Mn3WO6 (R3) was studied in r2SCAN+U, where its square root of the per-axis mean-square displacement (MSD) of Mn at 0 K equals 0.045 angstrom, its square root of the per-axis mean-square displacement (MSD) of W at 0 K equals 0.028 angstrom and its square root of the per-axis mean-square displacement (MSD) of O at 0 K equals 0.057 angstrom. Bi3Te2S (P-3m1) was studied in HSE06 + SOC, where its c-axis electrical conductivity per relaxation time σ/τ of the undoped material at 300 K equals 0.35 ×10¹⁸ per Ω m s, its c-axis electrical conductivity per relaxation time σ/τ of the undoped material at 600 K equals 0.80 ×10¹⁸ per Ω m s and its c-axis electrical conductivity per relaxation time σ/τ of the undoped material at 900 K equals 1.3 ×10¹⁸ per Ω m s. Within DFT (r2SCAN), hexagonal TiIrSi (P-62m) is found to have an unsigned quadrupole coupling constant (QCC) of Ir of 73.7 MHz and a highest Ir NQR frequency of 37.5 MHz. Within DFT (r2SCAN), CaPt3O6 (Cmmm) is found to have a polaron effective mass m*_p (electron) of 2.7 mₑ. Within r2SCAN with HSE06 band edges, a substitutional Co impurity at the Ta site in M-TbTaO4 (in the growth that favours it most) is found to have a formation energy (E_F = E_g/2) of 0.79 eV. Within hybrid DFT (HSE06), Nb vacancy in half-Heusler NbRuSb (F-43m) is found to have a (2-/1+) transition level above the valence band of 0.61 eV, a (2-/1+) transition level below the conduction band of 0.41 eV, a (3-/2-) triple acceptor level above the valence band of 0.74 eV and a (3-/2-) triple acceptor level below the conduction band of 0.28 eV. monoclinic Ba3AsS (P21/m) was studied in r2SCAN+rVV10, where its Drude plasma frequency equals 0.96 eV, its √⟨v_F²⟩ equals 2.78 ×10⁵ m/s, its product of electrical resistivity ρ and carrier mean free path λ equals 157 ×10⁻¹⁶ Ω m², its smallest intraband plasma frequency equals 0.25 eV, its largest principal plasma frequency equals 1.54 eV and its ρλ product along the best axis equals 62.9 ×10⁻¹⁶ Ω m². tetragonal BaAg3Au (I4mm) was studied in DFT (r2SCAN), where its unsigned quadrupole coupling constant (QCC) of Au equals 302 MHz and its highest Au NQR frequency equals 151 MHz. hexagonal KLiSO4 (P63) was studied in DFT (r2SCAN), where its √⟨u_c²⟩ of K at 298 K equals 0.134 angstrom, its rms displacement of K perpendicular to c at 298 K equals 0.138 angstrom, its √⟨u_c²⟩ of Li at 298 K equals 0.123 angstrom, its rms displacement of Li perpendicular to c at 298 K equals 0.125 angstrom, its √⟨u_c²⟩ of S at 298 K equals 0.098 angstrom and its rms displacement of S perpendicular to c at 298 K equals 0.099 angstrom. Within r2SCAN+rVV10, MoN-terminated MoN (11−20) (δ-MoN type) covered by Au (001) is found to have an angle of contact of 26 deg. Within r2SCAN with HSE06 band edges, antisite Al on the B sublattice in orthorhombic CaAlO(BO3) (Ccc2) (in the growth that favours it most) is found to have an E_f(q = +1, E_F = E_VBM) of 0.16 eV. A substitutional Al impurity at the Ti site in cubic Mg6TiO8 (Fm-3m) (in the growth that favours it most) was studied in r2SCAN with HSE06 band edges (remark: further charges may be stable), where its E_f(q = 0, E_F = E_VBM) equals 1.29 eV. Within an optimally tuned hybrid with spin-orbit coupling, zinc-blende GaSb (on the r2SCAN+rVV10 structure) is found to have a calculated band gap of 0.54 eV. Experimentally, it has a band gap of 0.68 eV (300 K). Within DFT (r2SCAN), hexagonal CrRh3 (P63/mmc) (remark: With all its spins parallel, the crystal lies 28 meV per spin above this order in r2SCAN, which is far more than in the model. So its spins don't follow the model, and none of these values can be relied on) is found to have an asymptotic Curie temperature of 369 K. monoclinic RbAuI2Br (C2/m) was studied in r2SCAN+rVV10 shifted to the HSE06 gap, where its refractive index n (λ = 589 nm) equals 1.56. The 193Ir Mössbauer spectrum of tetragonal YCoIrGe2 (I-4m2) was studied in DFT (r2SCAN), where its QS(Ir) equals -0.54 mm/s, its zz component of the Ir electric-field-gradient tensor in its principal axis system equals -3.48 ×10²¹ V/m² and its iridium electric field gradient (EFG) asymmetry parameter equals 0.02. Within DFT (r2SCAN), BaPt2Si2 (C2/c) is found to have a zz component of the Pt electric-field-gradient tensor in its principal axis system of 21.3 ×10²¹ V/m² and a platinum electric field gradient (EFG) asymmetry parameter of 0.88. Within DFT (r2SCAN), monoclinic CuBSe2 (C2/m) (at 600 K) is found to have a percentage contribution of four-phonon processes to the scattering of heat-carrying phonons of 39. Within DFT (r2SCAN), orthorhombic La4GaN2 (Cmcm) is found to have an atomic volume of 23.8 Å^3/atom. Interstitial N in Mg3MoN4 (Pmn21) (in equilibrium with the phases into which the crystal would decompose) was studied in r2SCAN with HSE06 band edges (remark: further charges may be stable), where its E_f(q = +3, E_F = E_VBM) equals 1.20 eV. Within DFT (r2SCAN), tetragonal CoIrPt (I4mm) is found to have an unsigned quadrupole coupling constant (QCC) of Ir of 90.2 MHz, a highest Ir NQR frequency of 45.1 MHz, a zz component of the Pt electric-field-gradient tensor in its principal axis system of 6.38 ×10²¹ V/m² and a platinum electric field gradient (EFG) asymmetry parameter of 0.00. orthorhombic GaAsO4 (C2221) (at 300 K) was studied in DFT (r2SCAN), where its κ_ph equals 6.6 W m⁻¹ K⁻¹, its k_L (no isotope scattering) equals 6.7 W m⁻¹ K⁻¹, its κ_L at 100 nm grain size equals 4.5 W m⁻¹ K⁻¹, its phonon thermal diffusivity D_ph equals 3.4 mm²/s and its anharmonic phonon linewidth as a percentage of phonon frequency (weighted by heat capacity) equals 1.7. Within hybrid DFT (HSE06), tetragonal Ba5Ge2Sb (I4/mcm) is found to have a calculated smallest valence-to-conduction band separation at the same k-point of 0.22 eV and a calculated SOC-corrected band gap of 0.22 eV. cubic Fe2TaSn (Fm-3m) was studied in r2SCAN + SOC, where its anisotropy constant K equals -0.58 MJ/m³ and its magnetic anisotropy energy (MAE) equals -0.11 meV per magnetic atom.